{"formula": "monoclinic (P21/c) ZrO2 with Be on 9.38% of the cation sites and compensating vacancies on 4.69% of the O sites", "case": "stress-free, one quasi-random Zr29Be3O61 cell", "xc": "DFT (LDA)", "remark": "not checked against measurements; a more distorted form of the stress-free polar phase is lower", "energy relative to the polar Pca21 phase [meV per formula unit]": -51.3}
{"formula": "reaction CCHCHCHC* → CHCHCHC* + C* on Ni/Si-terminated NiSi(010) (axes b < a < c)", "xc": "rev-vdW-DF2", "remark": "this method missed its lab check; the surface itself rearranges", "activation barrier from the adsorbed reactant [eV]": 1.56}
{"formula": "rhombohedral ZnInGaO₄", "sg": "R3m", "case": "vanadium substituting for In, ordered cell, q = +2, no phonon-electron scattering, n_def = 1e20 cm⁻³, isotropic average", "xc": "r2SCAN + T-matrix and Boltzmann transport", "remark": "this method missed its lab check on dopants that give free carriers; the defect's scattering is probably a little low; the change in the bonds probably reaches beyond the atoms calculated; the real, disordered material conducts heat much less well; probably a little high, from the phonon mesh", "reduction of the lattice thermal conductivity at 300 K [%]": 24, "added thermal resistivity at 300 K [m K/kW]": 13}
{"formula": "amorphous SiO₂ bearing 4.1 OH groups per square nanometer", "case": "C atom (in C3H9O3Si; bonded to 3 H and O; one of 3 alike) of the adsorbed product of the step O-H* + SiPh(OMe)3 → O-Si(OMe)3* + C6H6, surface concentration Γ = 0.69 nm⁻²", "xc": "HSE06 ΔSCF on r2SCAN+rVV10 geometries", "remark": "not checked against measurements; one small patch, and a learned potential made the glass; the surface is metastable, as it has a lower form; the product may have lower forms", "core-level C 1s binding-energy shift (relative to C bonded to 3 H and O in gaseous SiPh(OMe)3) [eV]": 0.06}
{"formula": "monoclinic P21/c HfO₂ with 3.12% cation-site Sr doping and 1.56% of O sites vacant for charge compensation", "case": "-1% biaxial strain relative to the polar phase's (111) plane, lowest-energy orientation for this phase, one Hf₃₁SrO₆₃ SQS cell", "xc": "r2SCAN+rVV10", "remark": "the monoclinic phase is strongly distorted", "effective coordination number of Sr": 5.8, "mean bond length of Sr [Å]": 2.398, "effective coordination number of Hf": 6.2, "mean bond length of Hf [Å]": 2.109, "effective coordination number of O": 3.2, "mean bond length of O [Å]": 2.115}
{"formula": "the gas-phase dissociative ionization e⁻ + HfHF3 → HfHF2⁺ + F + 2 e⁻", "xc": "ωB97M-V//ωB97X-D3(BJ)", "remark": "not checked against measurements", "thermochemical threshold energy at 0 K [eV]": 14.79}
{"formula": "AlH3(N(CH3)3) adsorbed on Co(0001)", "xc": "optB88-vdW//rev-vdW-DF2", "remark": "the same calculation in rev-vdW-DF2 missed its lab check", "adsorption energy (negative if bound) [eV]": -2.74, "formation energy (against Al(s), CH4(g), NH3(g) and H2(g)) [eV]": -0.36}
{"formula": "O interstitial in an amorphous In-Ga mixed oxide (In:Ga = 3:1 by moles of metal)", "case": "local structure when q = 0: peroxide unit, O–Ga/O–In = 1.95/2.22 Å for one O and 1.93/2.33 Å for the other", "xc": "DD-PBE0", "remark": "a learned potential made the glass; not checked against measurements, and a related check on crystals missed; one site in one model", "transition level below conduction band (0/-2) [eV]": 0.79, "transition level above valence band (0/-2) [eV]": 2.21}